1. monoclinic KWO(P2O7) (P21/c, monoclinic): r2SCAN+U electron occupation of the 3p subshell per potassium atom 6.0, potassium 3p band centre (filled states only, valence band top at zero) -12.31 eV, electron occupation of the 5d subshell per tungsten atom 3.3, tungsten 5d band centre (filled states only, valence band top at zero) -4.84 eV, electron occupation of the 3p subshell per phosphorus atom 1.1, phosphorus 3p band centre (filled states only, valence band top at zero) -6.95 eV